Computed values

## BaCdO₂ (112) surface (space group P4/mmm)
r2SCAN results
E_surf: 0.55 J/m²

## alpha-Ge₃N₄ (101̄2) surface
r2SCAN results
E_surf: 2.17 J/m²

## As₈Cs₉I₆Ta (201) surface (space group P4)
r2SCAN+rVV10 results
remark: perhaps lowered by a distortion
E_surf: 0.20 J/m²

## Br₅P (201) surface (space group P4/nmm)
r2SCAN+rVV10 results
E_surf: 0.14 J/m²

## HfZn₃ (111) surface (space group Fm3̄m)
r2SCAN results
E_surf: 1.09 J/m²

## Cr₄Pd (210) surface (space group I4/m)
r2SCAN+rVV10 results
E_surf: 2.34 J/m²

## CuRhZn₂ (331) surface (space group Fm3̄m)
r2SCAN results
E_surf: 1.54 J/m²

## ZrNb3Cr2Mn6 (space group Cm), (10-1) surface
r2SCAN results
E_surf: 2.43 J/m²

## HgMgTe₄Zn₂ (102) surface (space group I4̄)
r2SCAN+rVV10 results
E_surf: 0.39 J/m²

## Al₂Cr₃Ti (011̄2) surface (space group P3̄m1)
r2SCAN results
E_surf: 1.68 J/m²

## CrTe (210) surface (space group Fm3̄m)
r2SCAN results
E_surf: 0.52 J/m²

## CuO₁₂Ru₃ (101̄1) surface (space group R3c)
r2SCAN+U results
E_surf: 0.11 J/m²

## SSeTl₂ (110) surface (space group P4/mbm)
r2SCAN+rVV10 results
E_surf: 0.32 J/m²

## Au₃Os₅Ta₁₂W₁₂ (110) surface (space group Im3̄)
r2SCAN results
E_surf: 3.15 J/m²

## Mg₃O₂₀Si₅V₇ (001) surface (space group C2/m)
r2SCAN+U results
E_surf: 1.92 J/m²

## H₁₃Hf₉O₁₆Ta₁₀ (001) surface (space group I4̄m2)
r2SCAN+rVV10 results
E_surf: 1.78 J/m²

## Co₂Fe₁₁Pt₃ (111) surface (space group Pm3̄m)
r2SCAN results
E_surf: 2.40 J/m²

## B₁₉Br₅FN₁₇O₂Sb₄ (001) surface (space group P1)
r2SCAN+rVV10 results
E_surf: 0.13 J/m²

## MnFe2 (space group Cmcm), (150) surface
r2SCAN results
E_surf: 1.92 J/m²

## BiPb₃Se₃Y (310) surface (space group Pm3̄m)
r2SCAN+rVV10 results
E_surf: 0.33 J/m²

## BaSe3 (space group P-421m), (001) surface
r2SCAN results
E_surf: 0.38 J/m²

## Ca₃GeN₂Pm₃Tl (101̄4) surface (space group R3̄m)
r2SCAN+rVV10 results
E_surf: 1.16 J/m²

## YCuTe2 (space group P3m1), (01-12) surface
r2SCAN results
E_surf: 0.35 J/m²

## C₆H₂O₂N₄Se₉S₂ (101̄) surface (space group C2)
r2SCAN+rVV10 results
remark: perhaps lowered by a distortion
E_surf: 0.19 J/m²